First-principles data

transition-state theory on rev-vdW-DF2//r²SCAN+rVV10 predicts that the reaction MoCl5 → MoCl5* (between the inhibitors) at a full inhibitor layer of hexanethiol (bound by HexSH → C6H13S* + ½ H2; 5.9 per nm²), less one molecule per cell, on clean Mo(110) surface (1.54 nm² cell, gas at 10 Pa) (remark: not checked against measurements; from a constrained structure, not a true saddle; the adsorbed precursor is ionized, so this holds only at about one per cell; the inhibitors move aside, over an unknown barrier; the reference layer relaxed to a lower form; the top may be a constrained point on the way into the layer; with estimated vibrations) has an E_a(from adsorbed state, 400 °C) in the Arrhenius rate law of 0.80 eV and a log k (base 10, k in s⁻¹) for the surface reaction from the adsorbed state at 400 °C of 6.2.
transition-state theory on optB88-vdW//r²SCAN+rVV10 predicts that the reaction RuCpEt(CO)2 → Ru(C5H5)Et(CO)* + CO* (RuCpEt(CO)2 = dicarbonyl(cyclopentadienyl)(ethyl)ruthenium) at a full inhibitor layer of aniline (bound by aniline → C6H6N* + ½ H2; 4.5 per nm²) on TiN(100) (clean surface) (1.78 nm² cell, gas at 10 Pa) (remark: not checked against measurements; from a constrained structure, not a true saddle; with estimated vibrations) has an E_a(from adsorbed state, 250 °C) in the Arrhenius rate law of 3.77 eV, a log k (base 10, k in s⁻¹) for the surface reaction from the adsorbed state at 250 °C of -24.4 and a log10 of the reaction probability at 250 °C of -37.6.
transition-state theory on r²SCAN+rVV10 predicts that the reaction O-H* + HfCl4 → O-HfCl3* + HCl at a full inhibitor layer of benzoic acid (bound by PhCOOH + OH* → C7H5O2* + H2O; 5.0 per nm²), less one molecule per cell, on amorphous HfO2 with 6.7 OH per nm² (1.19 nm² cell, gas at 10 Pa) (remark: not checked against measurements; a higher saddle may lie on the way; a surface atom is drawn up, over an unknown barrier; an unconfirmed saddle; one patch of a glass that a learned potential made; the inhibitors move aside, over an unknown barrier; with estimated vibrations) has an E_a(from adsorbed state, 250 °C) in the Arrhenius rate law of 0.64 eV, a log10 A (s⁻¹), reaction from the adsorbed state, 250 °C of 12.1, a log k (base 10, k in s⁻¹) for the surface reaction from the adsorbed state at 250 °C of 5.9 and a log10 of the reaction probability at 250 °C of -6.5.
transition-state theory on optB88-vdW//r²SCAN+rVV10 gives the reaction Hf(NEtMe)4 → C12H31HfN4* + H* (by C-H scission; Hf(NEtMe)4 = tetrakis(ethylmethylamido)hafnium) on bare NiAl(110) (0.92 nm² cell, gas at 10 Pa) (remark: r2SCAN+rVV10 missed its lab check on sticking probabilities; crowded by its periodic images; with estimated vibrations) an E_a(from adsorbed state, 250 °C) in the Arrhenius rate law of 0.78 eV, a log k (base 10, k in s⁻¹) for the surface reaction from the adsorbed state at 250 °C of 5.9, a log10 k_r (reverse reaction, k_r in s⁻¹) at 250 °C of 10.5 and a log10 of the reaction probability at 250 °C of 0.0.
transition-state theory on rev-vdW-DF2//r²SCAN+rVV10 predicts that the reaction Ru(dmbd)(CO)3 → Ru(dmbd)(CO)2* + CO* (Ru(dmbd)(CO)3 = tricarbonyl(2,3-dimethylbutadiene)ruthenium) on adsorbate-free (010) face of NiSi (Miller indices referred to the Pnma cell with b shortest) (1.13 nm² cell, gas at 10 Pa) (remark: this method missed its lab check on sticking probabilities; a lower, reacted state exists; includes a rearrangement of the surface; the slab has a lower form) has an E_a(from adsorbed state, 250 °C) in the Arrhenius rate law of 0.43 eV, a log k (base 10, k in s⁻¹) for the surface reaction from the adsorbed state at 250 °C of 11.2 and a log10 of the one-way (forward) rate per site in s⁻¹ at 250 °C, with no reverse reaction of 4.1.
transition-state theory on optB88-vdW//r²SCAN+rVV10 gives the reaction Ru(EtCp)2 → C14H17Ru* + H* (by C-H scission, on the surface's metal atoms; Ru(EtCp)2 = bis(ethylcyclopentadienyl)ruthenium) at a full inhibitor layer of (dimethylamino)trimethylsilane (bound by SiMe3(NMe2) → SiC3H9* + C2H6N*; 1.2 per nm²), less one molecule per cell, on W(110) with a (2×1) array of threefold-coordinated O adatoms at a coverage of 0.5 ML (1.70 nm² cell, gas at 10 Pa) (remark: not checked against measurements; with estimated vibrations) an E_a(from adsorbed state, 250 °C) in the Arrhenius rate law of 0.77 eV, a log k (base 10, k in s⁻¹) for the surface reaction from the adsorbed state at 250 °C of 6.1, a log10 k_r (reverse reaction, k_r in s⁻¹) at 250 °C of 7.6 and a log10 of the reaction probability at 250 °C of -0.6.
transition-state theory on rev-vdW-DF2//r²SCAN+rVV10 gives the reaction O-H* + LaCp3 → O-La(C5H5)2* + CpH (LaCp3 = tris(cyclopentadienyl)lanthanum) at a full inhibitor layer of (dimethylamino)trimethylsilane (bound by SiMe3(NMe2) + H* → SiC3H9* + C2H7N; 2.8 per nm²), less one molecule per cell, on amorphous SiO2 with 4.1 OH per nm² (1.45 nm² cell, gas at 10 Pa) (remark: not checked against measurements; one patch of a glass that a learned potential made; the slab has a lower form; with estimated vibrations) an E_a(from adsorbed state, 250 °C) in the Arrhenius rate law of 0.59 eV, a log k (base 10, k in s⁻¹) for the surface reaction from the adsorbed state at 250 °C of 5.8, a log10 k_r (reverse reaction, k_r in s⁻¹) at 250 °C of 8.5 and a log10 of the reaction probability at 250 °C of -4.8.
transition-state theory on rev-vdW-DF2//r²SCAN+rVV10 predicts that the reaction SiCl4 → SiCl3* + Cl* on clean Si0.5Ge0.5(100)-p(2×2) with buckled dimers (1.22 nm² cell, gas at 10 Pa) (remark: this method missed its lab check on sticking probabilities; a lower path may exist; one random arrangement of the alloy; the saddle covers only part of the step) has an E_a(from adsorbed state, 250 °C) in the Arrhenius rate law of 0.40 eV.
transition-state theory on rev-vdW-DF2//r²SCAN+rVV10 predicts that the reaction O-H* + TiCl4 → O-TiCl3* + HCl at a full inhibitor layer of acetylacetone (enol) (bound by Hacac + OH* → C5H7O2* + H2O; 2.0 per nm²) on non-crystalline TiO2 with 4.1 surface OH groups per square nanometer (1.46 nm² cell, gas at 10 Pa) (remark: not checked against measurements; from a constrained structure, not a true saddle; one patch of a glass that a learned potential made; the products lie above the transition state; with estimated vibrations) has an E_a(from adsorbed state, 250 °C) in the Arrhenius rate law of 0.37 eV, a log k (base 10, k in s⁻¹) for the surface reaction from the adsorbed state at 250 °C of 9.5 and a log10 of the reaction probability at 250 °C of -0.3.
transition-state theory on optB88-vdW//r²SCAN+rVV10 predicts that the reaction SiH(NMe2)3 → Si(NMe2)3* + H* (SiH(NMe2)3 = tris(dimethylamino)silane) at a full inhibitor layer of butanethiol (bound by BuSH → C4H9S* + ½ H2; 5.7 per nm²) on clean Ru(0001) surface (1.57 nm² cell, gas at 10 Pa) (remark: not checked against measurements; from a constrained structure, not a true saddle; the inhibitors move aside, over an unknown barrier; with estimated vibrations) has an E_a(from adsorbed state, 250 °C) in the Arrhenius rate law of 6.02 eV, a log k (base 10, k in s⁻¹) for the surface reaction from the adsorbed state at 250 °C of -47.6 and a log10 of the reaction probability at 250 °C of -60.1.
transition-state theory on optB88-vdW//r²SCAN+rVV10 predicts that the reaction [C6H6N]* + Ir(MeCp)(chd) → MeCp* + [C6H6N]Ir(chd) (Ir(MeCp)(chd) = (1,3-cyclohexadiene)(methylcyclopentadienyl)iridium) at a full inhibitor layer of aniline (bound by aniline → C6H6N* + ½ H2; 5.4 per nm²), less one molecule per cell, on clean Cu(111) surface (1.48 nm² cell, gas at 10 Pa) (remark: not checked against measurements; an inhibitor lifts off the surface, over an unknown barrier; from a constrained structure, not a true saddle; includes a rearrangement of the surface; the products lie above the transition state; the top may be a constrained point on the way into the layer; with estimated vibrations) has an E_a(from adsorbed state, 250 °C) in the Arrhenius rate law of 2.06 eV, a log k (base 10, k in s⁻¹) for the surface reaction from the adsorbed state at 250 °C of -6.1, a log10 k_r (reverse reaction, k_r in s⁻¹) at 250 °C of 7.0 and a log10 of the reaction probability at 250 °C of -22.9.
transition-state theory on rev-vdW-DF2//r²SCAN+rVV10 gives the reaction [C2H5O]* + Hf(NMe2)4 → NMe2* + [C2H5O]Hf(NMe2)3 (Hf(NMe2)4 = tetrakis(dimethylamido)hafnium) at a full inhibitor layer of ethanol (bound by EtOH → C2H5O* + H*; 5.1 per nm²) on clean C54-TiSi2(001) (1.57 nm² cell, gas at 10 Pa) (remark: not checked against measurements; a surface atom is drawn up, over an unknown barrier; from a constrained structure, not a true saddle; includes a rearrangement of the surface; the slab has a lower form; the top may be a constrained point on the way into the layer; with estimated vibrations) an E_a(from adsorbed state, 250 °C) in the Arrhenius rate law of 1.03 eV, a log k (base 10, k in s⁻¹) for the surface reaction from the adsorbed state at 250 °C of -1.8 and a log10 of the reaction probability at 250 °C of -17.1.
transition-state theory on HSE06-D3(BJ)//r²SCAN+rVV10 predicts that the reaction O-H* + HfCl4 → O-HfCl3* + HCl on hydroxylated rutile SnO2(110) (4.7 terminal and 4.7 bridging OH per nm²) (1.29 nm² cell, gas at 10 Pa) (remark: r2SCAN+rVV10 missed its lab check on sticking probabilities; sensitive to the slab's thickness) has an E_a(from adsorbed state, 250 °C) in the Arrhenius rate law of 0.79 eV, a log k (base 10, k in s⁻¹) for the surface reaction from the adsorbed state at 250 °C of 4.3, a log10 k_r (reverse reaction, k_r in s⁻¹) at 250 °C of 10.3 and a log10 of the reaction probability at 250 °C of 0.0.
transition-state theory on r²SCAN+rVV10 predicts that the reaction O-H* + Ru(EtCp)2 → O-Ru(EtCp)* + EtCpH (Ru(EtCp)2 = bis(ethylcyclopentadienyl)ruthenium) at a full inhibitor layer of butanethiol (bound by BuSH + OH* → C4H9S* + H2O; 5.5 per nm²), less one molecule per cell, on hydroxylated wurtzite ZnO(0001) (5.6 bridging OH/nm²) (1.44 nm² cell, gas at 10 Pa) (remark: not checked against measurements; from a constrained structure, not a true saddle; the polar slab has an unscreened field; with estimated vibrations) has an E_a(from adsorbed state, 250 °C) in the Arrhenius rate law of 4.42 eV, a log10 A (s⁻¹), reaction from the adsorbed state, 250 °C of 12.9, a log k (base 10, k in s⁻¹) for the surface reaction from the adsorbed state at 250 °C of -29.6 and a log10 of the reaction probability at 250 °C of -43.3.
transition-state theory on optB88-vdW//r²SCAN+rVV10 predicts that the reaction Ru(tmm)(CO)3 → Ru(tmm)(CO)2* + CO (Ru(tmm)(CO)3 = tricarbonyl(trimethylenemethane)ruthenium) at a full inhibitor layer of aniline (bound by aniline + OH* → C6H6N* + H2O; 2.7 per nm²) on native oxide of molybdenum, modeled as amorphous MoO3 with 4.1 OH per nm² (1.46 nm² cell, gas at 10 Pa) (remark: not checked against measurements; from a constrained structure, not a true saddle; one patch of a glass that a learned potential made; with estimated vibrations) has an E_a(from adsorbed state, 250 °C) in the Arrhenius rate law of 1.74 eV, a log k (base 10, k in s⁻¹) for the surface reaction from the adsorbed state at 250 °C of -2.7, a log10 k_r (reverse reaction, k_r in s⁻¹) at 250 °C of 7.9 and a log10 of the reaction probability at 250 °C of -11.4.
transition-state theory on rev-vdW-DF2//r²SCAN+rVV10 predicts that the reaction MoOF3* + H2 → MoHOF2* + HF on hydroxylated monoclinic ZrO2(-111), with 4.5 bridging OH per nm², carrying the product of O-H* + MoOF4 → O-MoOF3* + HF (1.33 nm² cell, gas at 10 Pa) (remark: not checked against measurements; includes a rearrangement of the surface; the saddle may be that of another motion) has an E_a(from adsorbed state, 250 °C) in the Arrhenius rate law of 1.26 eV and a log k (base 10, k in s⁻¹) for the surface reaction from the adsorbed state at 250 °C of 0.2.
transition-state theory on rev-vdW-DF2//r²SCAN+rVV10 predicts that the reaction MoF6 → MoF5* + F* (with one of the surface's O pulled off it and onto the Mo) on non-crystalline InGaZnO4 with 6.9 surface OH groups per square nanometer (1.16 nm² cell, gas at 10 Pa) (remark: this method missed its lab check on sticking probabilities; a lower, reacted state exists; an approximate top, which may be no true saddle; includes a rearrangement of the surface; one patch of a glass that a learned potential made; other bonds change too; the saddle covers only part of the step; the saddle may be that of another motion; the slab has a lower form; with estimated vibrations) has an E_a(from adsorbed state, 250 °C) in the Arrhenius rate law of 0.07 eV, a log k (base 10, k in s⁻¹) for the surface reaction from the adsorbed state at 250 °C of 12.8 and a log10 of the one-way (forward) rate per site in s⁻¹ at 250 °C, with no reverse reaction of 4.2.
transition-state theory on rev-vdW-DF2//r²SCAN+rVV10 gives the reaction Mo(cht)(CO)3 → Mo(cht)(CO)2* + CO* (Mo(cht)(CO)3 = tricarbonyl(cycloheptatriene)molybdenum) on clean Co(0001) surface (0.84 nm² cell, gas at 10 Pa) (remark: this method missed its lab check on sticking probabilities) an E_a(from adsorbed state, 250 °C) in the Arrhenius rate law of 0.23 eV, a log k (base 10, k in s⁻¹) for the surface reaction from the adsorbed state at 250 °C of 10.8, a log10 k_r (reverse reaction, k_r in s⁻¹) at 250 °C of 3.5 and a log10 of the reaction probability at 250 °C of 0.0.
transition-state theory on r²SCAN+rVV10 predicts that the reaction O-H* + MoO2Cl2 → O-MoO2Cl* + HCl at a full inhibitor layer of trimethoxy(propyl)silane (bound by Si(nPr)(OMe)3 + H* → SiC5H13O2* + CH4O; 2.0 per nm²) on amorphous WO3 slab with a surface OH density of 4.1 per nm², modeling the native oxide on tungsten (1.46 nm² cell, gas at 10 Pa) (remark: not checked against measurements; from a constrained structure, not a true saddle; one patch of a glass that a learned potential made; with estimated vibrations) has an E_a(from adsorbed state, 400 °C) in the Arrhenius rate law of 1.16 eV, a log10 A (s⁻¹), reaction from the adsorbed state, 400 °C of 13.2, a log k (base 10, k in s⁻¹) for the surface reaction from the adsorbed state at 400 °C of 4.6 and a log10 of the reaction probability at 400 °C of -8.2.
transition-state theory on optB88-vdW//r²SCAN+rVV10 gives the reaction O-H* + InCp → O-In* + CpH (InCp = (cyclopentadienyl)indium) at a full inhibitor layer of aniline (bound by aniline + OH* → C6H6N* + H2O; 4.5 per nm²) on amorphous Al2O3 with 7.2 OH per nm² (1.11 nm² cell, gas at 10 Pa) (remark: not checked against measurements; one patch of a glass that a learned potential made; the slab has a lower form; with estimated vibrations) an E_a(from adsorbed state, 250 °C) in the Arrhenius rate law of 1.96 eV, a log k (base 10, k in s⁻¹) for the surface reaction from the adsorbed state at 250 °C of -6.4, a log10 k_r (reverse reaction, k_r in s⁻¹) at 250 °C of -2.5 and a log10 of the reaction probability at 250 °C of -19.3.
transition-state theory on r²SCAN+rVV10 predicts that the reaction Ru(EtCp)(NC4H4) → Ru(EtCp)* + NC4H4* (Ru(EtCp)(NC4H4) = (ethylcyclopentadienyl)(pyrrolyl)ruthenium) on bare TaN(100) (cubic, distorted) (1.54 nm² cell, gas at 10 Pa) (remark: this method missed its lab check on sticking probabilities; a higher saddle may lie on the way; a structure isn't fully relaxed; the adsorbed molecule has a nearly broken bond; the ideal slab's distortion is peculiar to this cell) has an E_a(from adsorbed state, 250 °C) in the Arrhenius rate law of 0.32 eV, a log10 A (s⁻¹), reaction from the adsorbed state, 250 °C of 12.9, a log k (base 10, k in s⁻¹) for the surface reaction from the adsorbed state at 250 °C of 9.8 and a log10 of the one-way (forward) rate per site in s⁻¹ at 250 °C, with no reverse reaction of 4.2.
transition-state theory on ωB97M-V//r²SCAN+rVV10 predicts that the reaction O-H* + MoF6 → O-MoF5* + HF on OH/H2O-terminated GaN(0001), with OH on 3/4 and H2O on 1/4 of the topmost Ga atoms (1.05 nm² cell, gas at 10 Pa) (remark: r2SCAN+rVV10 missed its lab check on sticking probabilities; a higher saddle may lie on the way; includes a surface proton's move; the polar slab has an unscreened field; the slab has a lower form) has an E_a(from adsorbed state, 250 °C) in the Arrhenius rate law of 0.60 eV and a log k (base 10, k in s⁻¹) for the surface reaction from the adsorbed state at 250 °C of 8.1.
transition-state theory on HSE06-D3(BJ)//r²SCAN+rVV10 predicts that the reaction Mo(NtBu)2(NMe2)* + H2 → MoH(NtBu)2* + HNMe2 on wurtzite CoO(0001) with 5.7 bridging OH per nm² (a model of cobalt's native oxide), carrying the product of O-H* + Mo(NtBu)2(NMe2)2 → O-Mo(NtBu)2(NMe2)* + HNMe2 (1.40 nm² cell, gas at 10 Pa) (remark: not checked against measurements; the reference surface relaxed to a lower form; with estimated vibrations) has an E_a(from adsorbed state, 250 °C) in the Arrhenius rate law of 1.14 eV, a log k (base 10, k in s⁻¹) for the surface reaction from the adsorbed state at 250 °C of -0.8, a log10 k_r (reverse reaction, k_r in s⁻¹) at 250 °C of -0.5, an Arrhenius desorption energy E_des of the gaseous product, T = 250 °C of 1.03 eV, a log10 of the desorption rate constant of the gaseous product in s⁻¹ at 250 °C of 8.1 and a log10 of the reaction probability at 250 °C of -13.2.
transition-state theory on HSE06-D3(BJ)//r²SCAN+rVV10 gives the reaction RuH(PhEt)* + H2 → RuH(H2)* + PhEt on Si(100)-(2×1), with one H on each dimer atom, carrying the product of Ru(PhEt)(Et-chd) → Ru(PhEt)* + Et-chd (1.18 nm² cell, gas at 10 Pa) (remark: not checked against measurements; a lower path may exist; the precursor's own reaction is doubtful; the products lie above the transition state) an E_a(from adsorbed state, 250 °C) in the Arrhenius rate law of 1.25 eV, a log k (base 10, k in s⁻¹) for the surface reaction from the adsorbed state at 250 °C of 0.1 and a log10 of the reaction probability at 250 °C of -13.2.